entrance-channel complex of the gas-phase Sn(CH₃)₃(OH) + H₂O → Sn(CH₃)₂(OH)₂ + CH₄ protolysis, total electron spin 0 by ωB97X-D3(BJ) => Sn-C distance (bond that the reaction breaks) 2.12 Å, Sn-C Mayer bond order (bond that the reaction breaks) 1.06, H-O distance (bond that the reaction breaks) 0.98 Å, H-O Mayer bond order (bond that the reaction breaks) 0.96, Sn-O distance (bond that the reaction forms) 3.37 Å, Sn-O Mayer bond order (bond that the reaction forms) 0.06
gas-phase formation of Sn(C₂H₅)₂(CH₃)₂ and Zn(C₂H₅)(CH₃) from Sn(C₂H₅)(CH₃)₃ and Zn(C₂H₅)₂ via ligand exchange by ωB97X-D3(BJ) => Sn-C distance (reacting bond in the first reactant) 2.14 Å, Sn-C Mayer bond order (reacting bond in the first reactant) 1.03, Hirshfeld charge on the Sn in the first reactant 0.51 e, Zn-C distance (reacting bond in the second reactant) 1.96 Å, Zn-C Mayer bond order (reacting bond in the second reactant) 0.97, Hirshfeld charge on the Zn in the second reactant 0.48 e